First-principles data

Within HSE06 hybrid DFT, Ag6Cd2HgSn3S6Se6 in P1, triclinic is found to have a volume of 27 Å³ per atom.
A substitutional arsenic impurity at the sulfur site (2-fold site) in Au5BiS4 in P-1, triclinic (1/12 substitution) was studied in SCAN+rVV10 (remark: doubtful: it includes the strain energy of another functional's geometry), where its substitution energy equals 0.7 eV.
Hf substituting for Al in monoclinic AlNbO4 in C2/m (1 in 6) was studied in r2SCAN meta-GGA (remark: doubtful), where its largest spin moment on one atom equals 0.318 μB.
Within HSE06 hybrid DFT, La substituting for Ra in RaSrHfSnO6 in F-43m (1 in 4) is found to have a calculated widest gap near the Fermi level of 5.326 eV and a calculated gap between filled and empty levels of 0.000 eV.
Within HLE17, MoVC2 in P-3m1, trigonal is found to have a density of states within about 0.2 eV of the Fermi level of 0.922 states/eV per atom and a mean Fermi velocity of 2.520 10⁵ m/s.
The (110) surface of LiCl in F-43m (15.4 Å film) was studied in WC (remark: doubtful: it includes the strain energy of another functional's geometry), where its surface energy equals 0.2 J/m².
A (110)-oriented film of V2Mo (t ≈ 11 Å, outermost V atoms replaced with Nb) was studied in HSE12s, where its work function equals 4.9 eV.
Sn substituting for Ge (9-fold site) in Ta4Pt5Ge5 in P1 (1 in 10) was studied in AM05 (remark: doubtful: it includes the strain energy of another functional's geometry), where its substitution energy equals 0.2 eV.
Within WC, a substitutional indium impurity at the aluminum site (4-fold site) in CaPtAl4 in P21/m, monoclinic (1/16 substitution) is found to have a density of states within about 0.4 eV of the Fermi level of 0.325 states/eV per atom.
A substitutional hafnium impurity at the platinum site in L12-ordered CoPt3 (1/24 substitution) was studied in HSE06 hybrid DFT (remark: doubtful), where its net spin moment of the cell equals 23.75 μB.
Within TASK, a sheet of AsSBr in P21/m (3 layers) is found to have an ionization energy of 6.4 eV.
The (100) surface of K3Na2I5 in Immm (9.5 Å film) was studied in HSE06 hybrid DFT, where its mean distance to the nearest neighbour equals 3.226 Å, its distance between the film's outermost nuclei equals 7.687 Å and its shortest distance between two atoms equals 3.013 Å.